Calculated properties

At the r²SCAN+rVV10 level, the 8-formula-unit SrTiO3 perovskite supercell with 1 Ca substituted for Sr and 1 Hf for Ti (one SQS supercell, lattice and ions fully relaxed) (remark: not checked against measurements; the perovskite cell's tilts and polarity may come from its cation order) shows an energy with respect to 0.875 SrTiO3 + 0.125 CaHfO3 in their perovskite phases of 70.4 meV per formula unit. At the DFT-LDA level, polar o-Hf0.5Zr0.5O2 co-doped on the cation sublattice with Y (3.12%) and P (3.12%) (fully relaxed (zero stress), one Hf15Zr15YPO64 SQS realization, single ferroelectric domain, Voigt axes 1 ∥ long lattice vector and 3 ∥ P counted from fluorite) (remark: not checked against measurements) shows a C11 of 372 GPa, a C22 of 372 GPa, a C33 of 363 GPa, a C23 of 138 GPa, a C13 of 129 GPa and a C12 of 153 GPa. According to DFT-LDA, polar o-ZrO2 co-doped on the cation sublattice with Ba (6.25%) and Nb (12.5%) (fully relaxed, single Zr26Nb4Ba2O64 SQS) (remark: not checked against measurements) has a bulk modulus (Voigt–Reuss–Hill average) of 195 GPa and an arithmetic mean of the Voigt and Reuss shear moduli of 95 GPa. At the PBE0-D3(BJ) on r²SCAN+rVV10 geometries level, the reaction Si-O + H2S → Si-SH + H-O of one molecule with one Si-O bond in organosilicate glass (SiCOH) with 25% of the bridging O atoms replaced by CH2 (Si32C16O48H32 supercell) (attack on Si bonded to 4 O, cleaving one 1.62 Å bond to O that bridges 2 Si at 131°, site chosen for low product energy) (remark: not checked against measurements; the glass is a bond-switching model) shows an energy of the pre-reaction complex relative to the gas-phase molecule and the bare glass of -0.49 eV. According to DFT (r2SCAN), interstitial H near the interface of orthorhombic Hf0.5Zr0.5O2(100) on amorphous SiO2 (6.2 Å into the orthorhombic Hf0.5Zr0.5O2 from interface 2, bonded to 1 O at charge +1, bonded to 1 Hf + 1 Zr at charge -1, Fermi level at the VBM of orthorhombic Hf0.5Zr0.5O2, against H2 molecules) (remark: one site in one model; not checked against measurements) has a defect formation energy in charge state -1 of 4.17 eV. At the ωB97M-V/SMD//B3LYP-D4 level, the rupture of the Si–N linkage of SiH(OH)2-NHSiH3, a molecular model of silicon nitride, by HF together with HCl in aqueous medium (3 extra explicit H2O, [preassociated etchant] = 1 M, associative mechanism) (remark: this method missed its lab check; the change with temperature is unreliable; ωB97M-V's Si-N barriers are far below those from measured etch rates) shows a Gibbs free energy barrier at 80 °C (largest rise from the reactants or any preceding minimum) of 32.4 kJ mol⁻¹ and a log10(k_Eyring/s⁻¹) per bond at 80 °C with 1 mol/L pre-associated etchant of 8.1. According to HISS, V_O near the Al2O3/GaAs(001) interface (As-terminated GaAs) (4.7 Å into the amorphous Al2O3 from interface 1, the upper As-terminated (001) face of GaAs against Al2O3, at a site bonded to 2 Al, Fermi level at the VBM of GaAs, against O2 molecules) (remark: one site in one model; not checked against measurements) has a defect formation energy in charge state +1 of 6.45 eV and a defect formation energy in charge state 0 of 5.67 eV. At the binary-encounter-Bethe (BEB) theory on G0W0 levels//ωB97X-D3(BJ) level, gaseous ZrOF2 (name: difluorooxozirconium) (remark: not checked against measurements) shows a total electron-impact ionization cross section at 100 eV of 8.35 Å², a total electron-impact ionization cross section at 200 eV of 7.38 Å², a total electron-impact ionization cross section at 500 eV of 4.73 Å² and a total electron-impact ionization cross section at 1000 eV of 2.97 Å². According to ωB97X-D3(BJ), the Hf(CH3O)(CH3)3···Al(CH3O)(CH3)2 product complex formed by gas-phase ligand exchange between Hf(CH3O)2(CH3)2 and Al(CH3)3 (2S+1 = 1) has a d(Al–O) for the bond formed by the reaction of 1.83 Å and a Mayer bond order (MBO) of the Al–O bond created during the reaction of 0.61. According to r²SCAN+rVV10 with HSE06 band edges, an erbium-for-molybdenum substitution in 3R-moly disulfide (remark: a charge may not be stable; an unsure finite-size correction; this method missed its lab check; 4f levels left out) has a trap level E_t − E_v (2-/3-) of 1.31 eV and a trap depth E_c − E_t (2-/3-) of 0.12 eV. According to r²SCAN+rVV10, a 4-atom Ta cluster on the bare GaN(10-10) surface (lowest total energy among the structures sampled, no cluster-surface reaction) (remark: this method missed its lab check; the intact adatom is only metastable; rests on an intact structure that is metastable against reacting with the surface; the flat form isn't level) has a −E_form per atom of the adsorbed cluster, relative to isolated adatoms (positive = stable) of 0.37 eV and an adatom detachment energy (one atom, final state an isolated adatom) of 1.24 eV. At the DFT (r2SCAN) level, an O atom (bonded to 1 In and 3 Zn; 3.09 Å from the defect) at an O vacancy (charge 0; the missing O was bonded to 1 In and 2 Zn; nearest metals Zn at 1.7 Å, In at 1.8 Å, Zn at 2.4 Å, In at 3.5 Å and In at 3.5 Å) in amorphous In-Zn mixed oxide with a molar In-to-Zn ratio of 2:1 (remark: not checked against measurements; a learned potential made the glass; includes a lasting rearrangement of the glass; with the core hole its sign may differ) shows an O 1s XPS binding energy shift (initial-state approximation) referenced to the mean of all O sites in the defect-free film of -0.24 eV and an initial-state ΔBE(O 1s) vs. the same atom without the defect of 0.10 eV. According to r²SCAN+rVV10, the reaction B-C + CH3OH → B-OCH3 + H-C of one molecule with one B-C bond in amorphous SiBCN containing 8 atomic percent hydrogen (modeled as Si28B24N54C8H10) (one 1.53 Å B-C bond singled out for a low TS, attacked B center bearing 2 N and 1 C, outgoing C attached to 2 B and 2 Si with its other bonds 86°, 113° and 129° from the one that breaks) (remark: barely checked against measurements; the glass is a bond-switching model; this glass's gap and easiest reactions may be those of defects; probably about 0.2 eV too low, to judge by coupled cluster on molecules) has a relative TS energy ΔE_TS (w.r.t. the gas-phase reactant and guest-free glass) of 1.01 eV and a transition-state energy above the molecule's lowest state beside the bond of 1.49 eV. According to CCSD(T)//ωB97X-D3(BJ), the gas-phase ion-pair formation e⁻ + Si(OMe)2(OEt) → Si(OMe)2⁺ + OEt⁻ + e⁻ (remark: not checked against measurements) has a thermochemical reaction threshold ΔE(0 K) of 9.77 eV. According to DD-r²SCAN, a nitrogen-for-selenium substitution in 2H-tungsten(IV) selenide (spin magnetic moments of 1 and 0 μB in charge states 0 and -1, respectively) (remark: such values missed their lab check) has a ΔE_rel at q = 0, initial geometry q = -1 of 0.02 eV, a Huang–Rhys S of the final charge state 0 after a vertical transition at the geometry of charge state -1 of 1.3, an effective harmonic phonon energy of the q = 0 potential energy curve in the 0/-1 configuration coordinate diagram of 19 meV, a ΔE_rel at q = -1, initial geometry q = 0 of 0.03 eV, a Huang–Rhys S of the final charge state -1 after a vertical transition at the geometry of charge state 0 of 1.3 and an effective harmonic phonon energy of the q = -1 potential energy curve in the 0/-1 configuration coordinate diagram of 19 meV. At the r²SCAN+rVV10 level, Ge(110) whose top Ge atoms each carry one H, after 0.7 O per nm² have adsorbed (A = 1.36 nm² per surface cell) shows a no. of broken back bonds (whole cell) of 0. At the rev-vdW-DF2 level, substitutional Te on the S site of freestanding single-layer Janus WSSe (2H phase) (remark: not checked against measurements) shows a formation energy of the neutral defect relative to solid Te and α-S of 1.18 eV. At the optB88-vdW//rev-vdW-DF2 level, CNH2 adsorbed on the Pt(111) surface (remark: the same calculation in rev-vdW-DF2 missed its lab check) shows a ΔE_f (vs. CH4(g), NH3(g), H2(g)) of 0.59 eV. According to DFT (r2SCAN), an O atom (bonded to 3 Ga; 2.62 Å from the defect) at an O vacancy holding two H (charge 0; as two H on metals; the missing O was bonded to 3 Ga; nearest metals Ga at 1.7 Å, Ga at 2.1 Å, Ga at 2.9 Å, Ga at 3.2 Å and Ga at 3.5 Å) in amorphous Ga2O3 (remark: not checked against measurements; a learned potential made the glass; with the core hole its sign may differ) has an O 1s XPS binding energy shift (initial-state approximation) referenced to the mean of all O sites in the defect-free film of 0.18 eV and an initial-state ΔBE(O 1s) vs. the same atom without the defect of 0.39 eV. At the DD-r²SCAN level, interstitial Ag in α-Al2O3 in R-3c (in its lowest form at each charge) (remark: the same atoms are lower as another defect; not checked against measurements) shows an Ω_rel for q = +3 with E_F at the valence-band maximum of 20.1 Å3 and an Ω_rel for q = +3 with E_F at the conduction-band minimum of 44.2 Å3. At the r²SCAN+rVV10 level, the reaction P-O + H2S → P-SH + H-O of one molecule with one P-O bond in phosphosilicate glass (PSG) with P:Si = 1:8 (Si32P4O74 model) (attack on P bonded to 4 O, cleaving one typical 1.58 Å bond to O that bridges 2 P at 132°) (remark: the glass is a bond-switching model; the highest of 2 saddles; a higher saddle may lie on the way) shows a calculated Γ-point band gap of the cell at the transition state of 3.79 eV. According to RPBE//rev-vdW-DF2, the reaction Ru(cod)(CO)3* → Ru(cyclo[CCH2CH2CHCHCH2CH2CH])(CO)3* + H* on Ru(0001) precovered with 7.5 CO per nm² (1.59 nm² cell, cod: 1,5-cyclooctadiene) (remark: a ligand is bound by another atom than usual; the reactant is unbound in this method, so this means little) has an E_TS − E_IS, with the adsorbed reactant as initial state of 0.95 eV. At the r²SCAN+rVV10 on r²SCAN geometries level, cleavage along the (101) plane of titanium(IV) oxide in P42/mnm (rutile phase, oxygen termination on both faces, cut through a 0.97 Å interlayer gap) (remark: not checked against measurements; may depend on the slab's thickness) shows a relaxed work of separation W_sep in the 1×1 surface cell (both surfaces combined) of 2.97 J m⁻². At the RPBE on rescaled r²SCAN geometries level, a free-standing (11-20) slab, 0.65 nm thick, of molybdenum monophosphide in P-6m2 (4 atomic layers thick, top surface covered by an ordered oxygen overlayer at 5.6 atoms nm⁻²) (remark: not checked against measurements) shows a [E(slab + n O) − E(slab) − (n/2) E(O2)]/n without ZPE of -3.08 eV. According to dielectric-dependent range-separated hybrid r²SCAN, vanadium on Mo's site in free-standing monolayer MoSi2N4 (remark: depends on the cell's size; a charge is only barely stable; such values missed their lab check) has a trap level E_t − E_v (+/0) of 0.07 eV, a trap depth E_c − E_t (+/0) of 2.78 eV and a vacuum-referenced (+1/0) charge transition level of -5.96 eV. At the DFT (PBEsol) level, a single Ag adatom on monolayer h-BN (remark: the same calculation in r2SCAN+rVV10 missed its lab check on barriers) shows a surface migration energy by the hopping mechanism, easiest direction of 0.011 eV. At the r²SCAN+rVV10 level, a ZrS2-supported HfSSe layer (Se-Hf-S bottom to top) in the registry halfway between AbC AbC and AbC BcA (stacking notation starts at the bottom, capitals mark anions, common in-plane lattice imposed on the layers) (remark: not checked against measurements) shows a ΔE_stack vs. AbC AbC of 24.38 meV per unit cell, an interlayer spacing d (between the facing atomic planes) of 3.220 Å and an electrostatic potential of the top vacuum region relative to the bottom one of 81.1 mV. At the CCSD(T)//ωB97X-D3(BJ) level, the gas-phase ion-pair formation e⁻ + SnEt2Cl2 → SnEt2Cl⁺ + Cl⁻ + e⁻ (remark: not checked against measurements) shows a thermochemical reaction threshold ΔE(0 K) of 7.33 eV. At the rev-vdW-DF2 level, the reaction Cu(dmap)2* → Cu(CH3N(CH3)CH2C(CH3)O)(dmap)* + H* on Al-terminated θ-CuAl2(001) precovered with 16.4 H per nm² (1.83 nm² cell, dmap: 1-dimethylamino-2-propoxide) (remark: the saddle has no imaginary mode on a rigid slab; the surface itself rearranges; the layer rearranges into a higher form than its reference, and a lower one may exist; may include a further rebuilding of the surface) shows a C-H separation at the saddle point for the dissociating bond of 2.74 Å and a ZPVE correction to the forward barrier height of -0.20 eV. At the ωB97M-V//r²SCAN+rVV10 level, iPrOH adsorbed on aminated monoclinic HfO2(001), with 3.8 bridging NH2 and 3.8 bridging OH per nm² (associative (non-dissociative) adsorption at 0.95 nm⁻²) (remark: not checked against measurements; the surface is metastable, as it has a lower form) shows an E_ads (negative for stable adsorption) of -1.19 eV. At the PBEsol ΔSCF on r²SCAN+rVV10 geometries level, a surface F atom (bonded to Al; accepting an H bond from Br; 0.1 Å below the adsorbate-free surface's top heavy atom) beside intact adsorbed HBr on partially F-terminated AlN(0001) (three F to every four top Al atoms) (at a coverage of 1.00/nm²) (remark: its lab check passed, but had no case like this; the slab has an unscreened polarization field; the slab's own field lowers the top's lines by roughly 0.55 eV against the substrate's; at best metastable, as a reacted form is lower; a bond of the surface opens) shows a F 1s binding energy (referenced to the vacuum level of the adsorbate-free surface, calibrated to one measured line) of 691.35 eV. According to rev-vdW-DF2, the reaction CHNH* → CH* + NH* on Al/Ni-terminated NiAl(110) precovered with 5.3 Al(CH3) per nm² (0.94 nm² cell) (remark: not checked against measurements; an adsorbed state may be short-lived) has a reaction energy for separately adsorbed reactants and products of -0.03 eV.